Simulation summary

## gaseous tBuBr, name: tert-butyl bromide
ωB97X-D3(BJ) results
Hirshfeld charge on each CH3 group: 0.02 e
Hirshfeld charge on the C atom that bears no H: 0.02 e
Hirshfeld charge on the Br atom: -0.09 e

## gaseous n-C6H14, name: hexane
ωB97X-D3(BJ) results
Hirshfeld charge on each CH3 group: 0.00 e
Hirshfeld charge on each CH2 group: 0.00 e

## gaseous Et2O, name: diethyl ether
ωB97X-D3(BJ) results
Hirshfeld charge on each CH3 group: 0.02 e
Hirshfeld charge on each CH2 group: 0.07 e
Hirshfeld charge on the O atom: -0.18 e

## gaseous Me2O⁺, doublet, cation of: dimethyl ether
ωB97X-D3(BJ) results
Hirshfeld charge on each CH3 group: 0.44 e
Hirshfeld charge on the O atom: 0.12 e
Hirshfeld spin population on each CH3 group: 0.18
Hirshfeld spin population on the O atom: 0.64

## gaseous CH2(SiMe3)2, name: bis(trimethylsilyl)methane
ωB97X-D3(BJ) results
Hirshfeld charge on each CH3 group: -0.10 e
Hirshfeld charge on each Si atom: 0.39 e
Hirshfeld charge on the CH2 group: -0.19 e

## gaseous NMe2⁻, singlet, anion of: dimethylaminyl radical
ωB97X-D3(BJ) results
Hirshfeld charge on each CH3 group: -0.24 e
Hirshfeld charge on the N atom: -0.51 e

## gaseous Me2NNH2, name: 1,1-dimethylhydrazine
ωB97X-D3(BJ) results
Hirshfeld charge on each CH3 group: 0.05 e
Hirshfeld charge on the N atom that bears no H: -0.14 e
Hirshfeld charge on the NH2 group: 0.03 e

## gaseous OtBu⁻, singlet, anion of: tert-butoxyl radical
ωB97X-D3(BJ) results
Hirshfeld charge on each CH3 group: -0.12 e
Hirshfeld charge on the C atom that bears no H: -0.06 e
Hirshfeld charge on the O atom: -0.56 e

## gaseous SiMe2(OSiMe3)2, name: octamethyltrisiloxane
ωB97X-D3(BJ) results
Hirshfeld charge on each CH3 group: -0.09 e
least positive Hirshfeld charge on one Si atom: 0.45 e
most positive Hirshfeld charge on one Si atom: 0.50 e
Hirshfeld charge on each O atom: -0.36 e

## gaseous Et2S2⁻, doublet, anion of: diethyl disulfide
ωB97X-D3(BJ) results
Hirshfeld charge on each CH3 group: -0.08 e
Hirshfeld charge on each CH2 group: -0.10 e
Hirshfeld charge on each S atom: -0.32 e
Hirshfeld spin population on each CH3 group: 0.00
Hirshfeld spin population on each CH2 group: 0.04
Hirshfeld spin population on each S atom: 0.46